Computed values

TM gives Pt2Cu3Au3 [Pm] (Pm order with 33% unlike pairs) (remark: doubtful: it includes the strain energy of another functional's geometry) an energy relative to the P2/m order with 67% unlike pairs of 45.53 meV/atom. r2SCAN+D3(BJ) predicts that Pt1 S1 Se1 [Pm] (Pm order with 46% unlike pairs) has an energy relative to the P2/m order with 67% unlike pairs of 5.727 meV/atom.